Computed values

formula & symmetry & case & functional & long-time d-shell moment in the paramagnet (maximum over sites) [μ_B] & largest equal-time local magnetic moment of any d shell [μ_B] \\
\hline
RhNb & #123 & Pd dopant on a Rh site, 25% Pd & PBEsol+DMFT & 0.087 & 1.736 \\